With DFT-HSE06, we obtain for neutral interstitial Nb in NbWIrO9 in No. 143 (supercell size: 36 atoms, reference: pure elements) (remark: doubtful: it includes the strain energy of another functional's geometry) a formation energy of -10.74 eV.
Calculations on a Lu atom occupying an Y lattice site in Y2CoS2Te2O14 in No. 2 (1/4 substitution) with DFT-PBEsol yield a net spin moment of the cell of 6 μB and a largest spin moment on one atom of 2.514 μB.
Calculations on Ba4MnTaO8 in No. 65 with DFT-r2SCAN yield a lattice constant a of 5.818 Å, a lattice constant b of 13.14 Å and a lattice constant c of 5.806 Å.
Calculations on a CaZn3Al(100) slab in No. 107 (film thickness 6.2 Å) with PET-MAD-S 1.6 (machine-learned potential) yield a surface energy of 1.06 J/m2.
Calculations on Cd3ZnSTeSe2 in No. 38 with DFT-PBEsol yield a mean distance from Se to its 4 nearest neighbours of 2.604 Å.
With PET-OMAD-S (machine-learned potential), we obtain for Al5GaP5As in P1 a volume of 20.8 Å³/atom.
With r2SCAN+D3(BJ), we obtain for In2AlTe3 in No. 12 a formation energy of -0.44 eV/atom.
Calculations on neutral interstitial Nb in Nb2AuC in No. 166 (supercell size: 28 atoms, reference: pure elements) with WC (remark: doubtful: it includes the strain energy of another functional's geometry) yield a formation energy of 2.03 eV.
Calculations on a Sn atom occupying an Al lattice site (site 3 of 3) in Ag4Al3 in No. 107 (1/15 substitution) with DFT-PBEsol yield a density of states within about 0.4 eV of the Fermi level of 0.349 states/eV per atom.
With EAM (force field), we obtain for CoPtCu in P4mm (remark: without LO-TO splitting) a highest zone-center phonon frequency of 283 cm-1.
Calculations on a VRh2Ga(110) slab in No. 123 (film thickness 7.9 Å) with DFT-HSE06 yield a work function of 4.72 eV.
With DFT-HSE06, we obtain for a (11-20) slab of RbBiF6 (rubidium hexafluorobismuthate) in No. 148 (film thickness 15.7 Å) a calculated band gap of 5.29 eV.
Calculations on Cu5Zn6 in No. 71 with PET-OMAD-S (machine-learned potential) yield a bulk modulus of 115 GPa.
Calculations on LiNbO2 (lithium niobite) in No. 194 with PBEsol+DMFT yield a largest lasting moment of a d shell in the paramagnet of 0.013 μB and a largest instantaneous moment of a d shell of 1.512 μB.
With DFT-HSE06, we obtain for TaMo15 in No. 221 a density of states within about 0.4 eV of the Fermi level of 0.425 states/eV per atom.
With DFT-HSE06, we obtain for a P atom occupying a Se lattice site (site 2 of 2) in Zn8S3Se2Te3 in No. 6 (1/4 substitution) a calculated widest gap near the Fermi level of 1.718 eV and a calculated gap between filled and empty levels of 0.000 eV.
With DFT-HSE06, we obtain for Ge2Si9C in No. 8 a calculated widest gap near the Fermi level of 0.951 eV and a calculated gap between filled and empty levels of 0.951 eV.
With BEEF-vdW, we obtain for CoCu3In6 in No. 156 a density of states within about 0.2 eV of the Fermi level of 0.337 states/eV per atom.
Calculations on Zr substituting for Ti in TiS in P-6m2 (1 in 18) with DFT-HSE06 yield a density of states within about 0.4 eV of the Fermi level of 0.127 states/eV per atom.
Calculations on a BaPdCuGa2(110) slab in No. 129 (film thickness 10.9 Å) with DFT-HSE06 yield a work function of 3.14 eV.
With DFT-HSE06, we obtain for CdZn2Se3 in No. 157 a volume of 25.0 Å³/atom.
With DFT-r2SCAN, we obtain for neutral Rh on the Mn site in MgMn2Rh3 in No. 123 (supercell of 24 atoms) (remark: doubtful) a net spin moment of the cell of 30.2 μB.
Calculations on CsSmS2 in No. 166 with HSE12s yield a largest spin moment on one atom of 5.046 μB.
With HISS, we obtain for a CrAu8Ag2(010) slab in No. 2 (film thickness 9.8 Å) (remark: not the ground state) a calculated band gap of 0.00 eV.